First-principles data

Al in Fm-3m, jump of one solute Ni atom into a neighboring Al vacancy, 2.83 Å jump with fractional vector 0, 0.5, 0.5; PBEsol + a wind-force scattering model (remark: the same calculation in r2SCAN missed its lab check); wind effective charge–resistivity product K for current along the hop direction (negative if the atom is pushed with the electrons) -268 μΩ·cm
Sb adsorbed on free-standing monolayer 1T-PtSe2; r²SCAN+rVV10 (remark: depends on the cell's size; not checked against measurements); E_f(q = 0), referenced to bulk Sb 1.56 eV